ordered Mo0.5W0.5O2F2 (C2/m) by rev-vdW-DF2 (remark: doubtful) → electron effective mass 0.90 electron masses
Li5CuO4 (P-1) by PBEsol+U+D3(BJ) (remark: doubtful) → electron effective mass 1.34 electron masses
Ca8SnPbO10 (P4) by PBEsol → electron effective mass 0.75 electron masses
NaAuI3 (C2/m) by WC → electron effective mass 0.37 electron masses
KIrTeSe (C2/m) by LAK (remark: doubtful) → electron effective mass 0.33 electron masses
CdPb3SSeTe2 (Fmmm) by r²SCAN → electron effective mass 0.19 electron masses
Bi3GaS3TeSe2 (Pm) by rev-vdW-DF2 → electron effective mass 0.31 electron masses
CdBe2S3 (Cc) by PBEsol → electron effective mass 0.43 electron masses
B4AlSb2PAs2 (Imm2) by r²SCAN → electron effective mass 0.29 electron masses
In2SiS3 (P-1), 2D sheet, 2-layer-thick film by r²SCAN+rVV10 → electron effective mass 0.94 electron masses
K4IBrCl2F4 (Amm2) by PBEsol → electron effective mass 1.11 electron masses
RbSrSb (P4/nmm) by HSE06 → electron effective mass 0.23 electron masses
In3BiSb2S6 (Cm) by vdW-DF2 → electron effective mass 0.43 electron masses
ordered Ba0.5Ca1.5WO3F4 (P1) by LDA (remark: doubtful) → electron effective mass 2.92 electron masses
ordered Cd0.8Hg0.2Te0.2S0.2Se0.6 (Pm) by HLE17 → electron effective mass 0.11 electron masses
ordered AgAl0.25Ga0.75Se2 (P1) by PBEsol → electron effective mass 0.07 electron masses
ordered AgGaSe0.5Te1.5 (C2) by PBEsol (remark: doubtful: the gap is so narrow that the bands may be inverted) → electron effective mass 0.04 electron masses
ordered Na0.75Li0.25HSe (P2) by LDA → electron effective mass 0.34 electron masses
LaSeS (Cm) by N12 (remark: doubtful) → electron effective mass 0.75 electron masses
Be2ZnCdSTe3 (C2) by PBEsol → electron effective mass 0.24 electron masses
TeSe2 (C2) by HSE06+D3 (remark: doubtful) → electron effective mass 0.23 electron masses
PoHgSe2 (C2/m), 2D sheet, 1 monolayer by HSE06+D3 → electron effective mass 0.32 electron masses
MgMn2O8 (P-3m1) by HSEsol → electron effective mass 2.73 electron masses
ordered Cs0.5K0.5MgSb0.25As0.75 (I4mm) by LDA → electron effective mass 0.12 electron masses
HfGeO4 (I41/amd) by MS2 → electron effective mass 0.44 electron masses
CaLaAgTe3 (P21/m) by PBEsol → electron effective mass 0.38 electron masses
Mg3Sn5O8 (Cmm2), sheet, 1 layer by rev-vdW-DF2 → electron effective mass 0.66 electron masses
Mg3LuSc2N3O3 (C2/m) by HLE16 → electron effective mass 0.36 electron masses
PbCrO4 (I41/a) by PBEsol → electron effective mass 1.02 electron masses
K2CuCoH6 (P-3m1) by PBEsol → electron effective mass 0.80 electron masses
ordered AlP0.6As0.4 (Cm) by r²SCAN (remark: doubtful) → electron effective mass 0.32 electron masses
Te2SeO7 (Pmn21), 2D sheet, 1 monolayer by HSE06+D3(BJ) → electron effective mass 1.38 electron masses